1. silanol-terminated SiO2 (α-cristobalite, (101) face) with 4.9 single ≡Si–OH sites per nm², surface O atom (bonded to H and Si, and to Al of the adsorbate; 0.3 Å below the adsorbate-free surface's top heavy atom) beside intact adsorbed AlH3(NEtMe2), coverage 0.61 per nm²: r2SCAN+rVV10 interatomic distance between bonded O and H atoms 0.97 Å, interatomic distance between bonded O and Si atoms 1.65 Å, O–Al(ads) bond length 2.25 Å